Simulation summary

When perovskite SrTiO3 with 1 La for Sr and 1 Al for Ti in 4 formula units (lowest arrangement found, (110) film at 0% biaxial strain, space group P1) is calculated with r2SCAN+rVV10 (remark: not checked against measurements; for one orientation of the dopants; its symmetry isn't settled), the effective coordination number of La is 11.1, the max. La displacement from ideal site is 0.09 Å, the ⟨Ti–X⟩ bond length is 1.946 Å, the min. Ti bond length is 1.917 Å, the effective coordination number of Ti is 6 and the max. Ti displacement from ideal site is 0.03 Å.
We ran rev-vdW-DF2 on cyclo[CH₂CH₂CHCHCH₂CHCHCH]* on Si-terminated PtSi(011) (lattice axes b < a < c) (remark: the surface itself rearranges) and found that its adsorbate net charge from Bader charge analysis is -1.69 e, its Δφ on adsorption at 1.58 nm² per adsorbate is -0.65 eV and its highest adsorbate normal-mode frequency (harmonic approximation) is 3019 cm⁻¹.
We ran LAK on r2SCAN geometries on an O atom (bonded to 3 Ga at 1.87 to 1.93 Å) (the lower in coupling of 2 such) in amorphous Ga2O3 (defect-free, quenched sample 4) (remark: such values missed their lab check; a learned potential made the glass) and found that its ¹⁷O C_Q is 3.73 MHz.
When one HCl molecule in a-SiC:H with 42 at.% H (modeled as Si₄₀C₄₄H₆₀) (at the migration bottleneck of one glass model, centred 1.82 Å from the nearest atom before gas insertion, tightest contact 1.23 Å from guest H to host H) is calculated with transition-state theory on r2SCAN+rVV10 (remark: not checked against measurements; the glass is a bond-switching model; for the intact gas, which may also react with the glass; a lower path may be missing; uncertain by an order of magnitude or more; a real film may be far more permeable), the base-10 logarithm of the gas permeability of that cell in mol/(m·s·Pa) at 25 °C in the dilute limit is -35.8, the base-10 logarithm of the gas permeability of that cell in mol/(m·s·Pa) at 200 °C in the dilute limit is -28.4 and the base-10 logarithm of the gas permeability of that cell in mol/(m·s·Pa) at 400 °C in the dilute limit is -24.6.
When adsorbed atomic S on the (100) surface of Cu (space group Fm-3m) (unreconstructed, with the step along [011], on the vicinal (9 -1 1) surface with terraces 11.4 Å wide, one S per 7.6 Å of step) is calculated with DFT (PBEsol) (remark: not checked against measurements; the binding is too near zero to tell its sign), the energy gain on moving from the preferred terrace site to the preferred step site (positive if more stable at the step) is 0.02 eV, the shift in step-edge energy per unit length for terrace-to-step transfer of sulfur is -2 meV/Å, the dilute-limit Boltzmann estimate of log10(best step site occupancy/best terrace site occupancy) at 25 °C is 0.3, the dilute-limit Boltzmann estimate of log10(best step site occupancy/best terrace site occupancy) at 200 °C is 0.2 and the dilute-limit Boltzmann estimate of log10(best step site occupancy/best terrace site occupancy) at 400 °C is 0.1.
We ran r2SCAN on r2SCAN+rVV10 geometries on a surface Ga atom (bonded to 4 O, and to C of the adsorbate; 0.9 Å below the adsorbate-free surface's top heavy atom) beside intact adsorbed MgCp2 on bare a-InGaZnO₄ (θ = 0.86 nm⁻²) (remark: one small patch, and a learned potential made the glass; partly dissociated, with a bond stretched by over 18%; at best metastable, as a reacted form is lower) and found that its ground-state Bader charge of Ga is 1.81 e and its Ga Bader charge (core-hole state, incl. hole charge) is 2.09 e.
When HF adsorbed on amorphous HfO₂ (F: 6.7 nm⁻²) (non-dissociative adsorption, θ = 0.84 nm⁻²) is calculated with HSE06-D3//r2SCAN+rVV10 (remark: not checked against measurements; one small patch, and a learned potential made the glass; the surface is metastable, as it has a lower form; at best metastable, as a reacted form is lower in r2SCAN+rVV10; a bond of the surface opens), the adsorbate binding energy Eb (more negative = stronger binding) is -1.06 eV.
When an adlayer of atomic Ru on Al-terminated RuAl(100) (1.07 nm² cell) is calculated with rev-vdW-DF2, the WF at 0.9 per nm² is 3.56 eV and the mean Bader partial charge summed over each adsorbate, at 0.9 adsorbates per square nanometer is -1.99 e.
When Al_C in C (space group Fd3̄m) (net magnetization 2 μB (q = +1), 1 μB (q = 0)) is calculated with hybrid DFT (HSE06), the trap level Et − Ev (+1/0) is 0.07 eV and the trap depth Ec − Et (+1/0) is 5.23 eV.
When Sb on Ge's site in free-standing monolayer GeS (puckered) is calculated with hybrid DFT (HSE06) (remark: such sites, shapes and spins missed their lab check), the total spin magnetization for charge state -1 is 0.0 μ_B, the d(Sb–S) to the nearest neighbour at q = -1 is 2.48 Å, the Bader (QTAIM) charge of the Sb atom, q = -1 is 0.69 e, the total spin magnetization for charge state -2 is 1 μ_B, the d(Sb–S) to the nearest neighbour at q = -2 is 2.50 Å and the Bader (QTAIM) charge of the Sb atom, q = -2 is 0.35 e.
We ran PBEsol ΔSCF on r2SCAN+rVV10 geometries on an O atom (bonded to C and As; one of 3 alike) of gaseous triethoxyarsine (As(OEt)3) (isolated-molecule calculation) (remark: its lab check passed, but lacked some of these elements) and found that its vacuum-referenced O 1s core-level binding energy calibrated against one experimental peak is 537.45 eV and its O 1s CLS relative to O coordinated to 2 H in an isolated H₂O molecule is -2.45 eV.
We ran harmonic transition-state theory on rev-vdW-DF2 on the decomposition of adsorbed Rh(acac)(CO)₂ to adsorbed Rh(CO)₂ and adsorbed acetylacetonate on the (111) surface of rhodium (acac: acetylacetonate) (remark: this method missed its lab check on barriers; the barrier may be too low, as DFT didn't follow the whole path; DFT didn't follow the whole path) and found that its log10 of the forward rate coefficient in s⁻¹ at 200 °C is 3.4, its log10 of the forward rate coefficient in s⁻¹ at 300 °C is 5.1, its log10 of the forward rate coefficient in s⁻¹ at 400 °C is 6.4, its 300 °C reverse rate constant per site at unit coverages, log10(k/s⁻¹) is 7.4 and its log10 of the reaction probability per incident gas molecule at 300 °C is 0.0.
When the aqueous cleavage of the As-O bond of As(OH)2-OAs(OH)2 (a cluster model of the native oxide of a III-V compound of As) by HCl (3 additional explicit water molecules, 1 M preassociated etchant, direct pathway without adduct formation) is calculated with r2SCAN-D4/SMD//B3LYP-D4 (remark: this method missed its lab check), the Gibbs free energy of activation ΔG‡ at 25 °C for the greatest climb from the reactants or any previously reached minimum is 41.8 kJ/mol and the log10 of the per-bond transition state theory rate in s⁻¹ at 25 °C with 1 M preformed etchant complex is 5.5.
We ran HSE06 ΔSCF on r2SCAN+rVV10 geometries on a C atom (bonded to 3 H and C; C-C 1.53 Å; one of 2 alike) of intact adsorbed Hf(NEtMe)4 on am-SiO₂ with a surface OH concentration of 4.1 per nm² (θ = 0.69 nm⁻²) (remark: its lab check passed, but had no case like this; one small patch, and a learned potential made the glass; the surface is metastable, as it has a lower form; at best metastable, as a reacted form is lower) and found that its C 1s XPS binding energy referred to the vacuum level of the surface before adsorption and calibrated to a single measured peak is 290.40 eV.
When a free pair of neutral zirconium and mercury atoms (unrestricted formalism, lowest electronic state obtained) is calculated with scalar-relativistic r2SCAN, the ⟨S²⟩ at 0.35 Å is 0.00, the ⟨S²⟩ at 0.4 Å is 6.01, the ⟨S²⟩ at 0.45 Å is 2.96, the ⟨S²⟩ at 0.5 Å is 6.01, the ⟨S²⟩ at 0.6 Å is 6.02 and the ⟨S²⟩ at 0.7 Å is 6.01.
We ran transition-state theory on rev-vdW-DF2//r2SCAN+rVV10 on the reaction Mo(MeCp)(CO)2(NO) → O* + C8H7MoNO2* (Mo(MeCp)(CO)2(NO) = dicarbonyl(methylcyclopentadienyl)(nitrosyl)molybdenum) at a full inhibitor layer of (dimethylamino)trimethylsilane (bound by SiMe3(NMe2) → SiC5H14N* + ½ H2; 2.0 per nm²), less one molecule per cell, on clean Mo(110) (in-plane cell area 1.54 nm², pressure of the gas 10 Pa) (remark: not checked against measurements; an unconfirmed saddle; with estimated vibrations) and found that its log10(k/s⁻¹) from the adsorbed state at 250 °C is 12.2.
When layered hexagonal (held flat) AlN with Sc on 8.33% of the cation sites (clamped to the wurtzite phase's (0001) plane at -2% biaxial strain, one quasi-random Al44Sc4N48 cell) is calculated with DFT (LDA) (remark: not checked against measurements), the energy difference from the wurtzite film, E − E_film(wurtzite) is 516.7 meV per formula unit.
We ran r2SCAN+rVV10 on a substrate-free film of 10 cation layers cut parallel to (112̄0) from a wurtzite-type GaN crystal (P63mc) (with 4 adsorbed H₂O per face in a 29 Å² surface unit cell) (remark: the same calculation in HSE06 missed its lab check; some molecules are loosely bound and turn easily; sensitive to the arrangement of H; the k-mesh can miss a band edge) and found that its average bulk-referenced IP of the two surfaces is 5.46 eV.
We ran r2SCAN+rVV10 on the reaction N-H* + Mo(NtBu)2(NMe2)2 → N-Mo(NtBu)2(NMe2)* + HNMe2 (Mo(NtBu)2(NMe2)2 = bis(tert-butylimido)bis(dimethylamido)molybdenum) at a full inhibitor layer of acetic acid (bound by AcOH + NH2* → C2H3O2* + NH3; 4.3 per nm²), less one molecule per cell, on a-Si₃N₄ slab terminated by NH₂ (4.3 nm⁻²) and NH (4.3 nm⁻²) (slab cell with a surface area of 1.16 nm²) (remark: not checked against measurements; an unconfirmed saddle; its edge-sharing tetrahedra may be unusually reactive; one patch of a glass that a learned potential made; the slab has a lower form) and found that its apparent barrier (transition state vs. separated reactants) is 0.53 eV, its energy barrier with respect to the adsorbed state is 1.52 eV and its change in transition-state energy on inhibition, inhibited minus uninhibited, most favourable site on each surface is 0.95 eV.
When an O atom (bonded to 2 In and 2 Ga; 3.72 Å from the defect) at interstitial H (charge +1; as a hydroxyl; nearest metals Ga at 2.4 Å, In at 2.6 Å, Ga at 2.9 Å, In at 3.0 Å and In at 3.2 Å) in In-Ga-O in the amorphous phase (In:Ga at. ratio 1:1) is calculated with HSE06 on r2SCAN geometries (remark: such values missed their lab check; a learned potential made the glass; the sign means little, as η is near 1), the ¹⁷O C_Q is 2.67 MHz.
When gaseous Mo(NtBu)Br⁻ (triplet, anion of: bromo(tert-butylimido)molybdenum) is calculated with ωB97X-D3(BJ), the zero-point vibrational energy is 3.457 eV.
We ran transition-state theory on rev-vdW-DF2//r2SCAN+rVV10 on the reaction Mo(NMe2)4 → Mo(NMe2)3* + NMe2* (Mo(NMe2)4 = tetrakis(dimethylamido)molybdenum) at a full inhibitor layer of aniline (bound by aniline → C6H6N* + ½ H2; 2.0 per nm²) on clean W(110) (in-plane cell area 1.48 nm², pressure of the gas 10 Pa) (remark: not checked against measurements; its electronic state is in doubt; with estimated vibrations) and found that its log10(k/s⁻¹) from the adsorbed state at 250 °C is -11.3.
When SiCl₃CH₃(a) → SiCl₂CH₃(a) + Cl(a) on the Si-terminated (111) face of TiSi₂, Strukturbericht C54 is calculated with harmonic transition-state theory on rev-vdW-DF2 (remark: this method missed its lab check on barriers), the log10 of the forward rate coefficient in s⁻¹ at 200 °C is 4.8, the log10 of the forward rate coefficient in s⁻¹ at 300 °C is 6.1, the log10 of the forward rate coefficient in s⁻¹ at 400 °C is 7.0, the 300 °C reverse rate constant per site at unit coverages, log10(k/s⁻¹) is 2.1 and the log10 of the reaction probability per incident gas molecule at 300 °C is -7.0.
When the aqueous oxidation of the Ge-Si bond of GeF3-SiH3 (a cluster model of SiGe) by H2O2 (3 further explicit waters, etchant at 1 mol/L, an alternative to the lowest path found, multistep oxidation) is calculated with PBE0-D3(BJ)/SMD//B3LYP-D4 (remark: this method missed its lab check; rough, as a constrained structure stands in for a saddle; ωB97M-V's barriers for Ge and SiGe are far above those from measured etch rates), the Gibbs free energy of activation ΔG‡ at 25 °C for the greatest climb from the reactants or any previously reached minimum is 62.7 kJ/mol.
We ran DFT (PBEsol) on Se diffusion along the Σ5 (210)[001] symmetric tilt grain boundary in fcc Ag (remark: the same calculation in r2SCAN missed its lab check; may depend on the cell's width) and found that its energy of the Se_Ag–V_Ag pair relative to the most stable Se state there is 0.09 eV.
We ran PBE0-D3(BJ) on r2SCAN+rVV10 geometries on one CO molecule in amorphous SiCN:H with a hydrogen content of 21 at.% (simulation cell Si₄₆N₃₂C₂₆H₂₈) (migration bottleneck in a single cell, within a ring of 11 Si, 7 C and 4 N, nearest atom of the unperturbed glass 1.87 Å from the center, O–H the shortest contact at 2.07 Å) (remark: not checked against measurements; the glass is a bond-switching model; for the intact gas, which may also react with the glass; counted from a lower form of the glass) and found that its Ea for diffusion (highest transition state on the easiest route through the glass vs. the most stable site) is 0.83 eV.
We ran r2SCAN+rVV10 on the reaction SiH2Cl2(g) → SiH2Cl* + Cl* (dissociative adsorption) at the two atoms of one dimer (bare Si and bare Si) on otherwise H-covered Si(001)-2×1, with one Ga atom in the nearest like top site that isn't bonded to the site (no H on Ga, 2.36 nm² cell) and found that its R(Si-Si) in the transition-state geometry, new bond is 3.08 Å, its TS distance between the Cl and Si atoms that become bonded is 2.44 Å, its TS bond length of the Si–Cl bond that is cleaved is 2.15 Å and its lower-bound estimate of the transition structure's imaginary frequency is 41 cm⁻¹.
When PO* dissociation to O* and P* on the Al/Ir-terminated IrAl(110) surface is calculated with rev-vdW-DF2 (remark: not checked against measurements), the ΔrE for separately adsorbed species is 0.00 eV.
When the WO₂⁻ + S dissociation channel of electron attachment to an isolated WO₂S molecule is calculated with ωB97M-V//ωB97X-D3(BJ) (remark: not checked against measurements), the thermodynamic threshold energy at 0 K is 2.13 eV.
We ran r2SCAN + Boltzmann transport with electron-phonon scattering on 9R Li (space group R-3m) (remark: this method missed its lab check on Hall coefficients for a constant mean free path) and found that its ordinary low-field Hall coefficient RH for B ∥ a at 295 K (negative for electrons) is -1.34 ×10⁻¹⁰ m³/C, its RH (ordinary, B → 0, B ∥ c, T = 295 K, negative if electron-like) is -1.17 ×10⁻¹⁰ m³/C, its orientation-averaged normal Hall coefficient at 295 K (low field, negative for n-type conduction) is -1.28 ×10⁻¹⁰ m³/C and its 295 K Hall mobility calculated from directional means (phonon scattering only) is 14 cm²/(V s).
We ran DFT (PBEsol) on a rutile (100) TiO₂/GeO₂ SL (3/3 periodicity in cation planes, lattice fixed at its zero-stress parameters, space group P2/m, directions as in ideal rutile, single domain at T = 0 K) (remark: the same calculation in r2SCAN+rVV10 missed its lab check; undoped rutile TiO2 comes out much too soft) and found that its mean static relative permittivity is 94.1, its static dielectric constant along the stacking direction is 30.3, its static dielectric constant ε0 in the a direction is 30.3, its b-axis static dielectric constant is 47.9 and its static dielectric constant along c is 204.
We ran binary-encounter-Bethe (BEB) theory on Hartree-Fock orbitals with an ωB97M-V threshold on gaseous W(NtBu) (name: (tert-butylimido)tungsten) (remark: not checked against measurements; Hartree-Fock's electronic state may differ from DFT's) and found that its maximum total electron ionization cross section σ_max is 17.7 Å² and its electron kinetic energy at the ionisation cross-section peak (E_peak) is 70 eV.